[r2SCAN] Mn₂Pd₈In (C2/m): bulk modulus = 158 GPa
[r2SCAN] SrCu2Ge2 (I4/mmm): volume = 18.4 Å³ per atom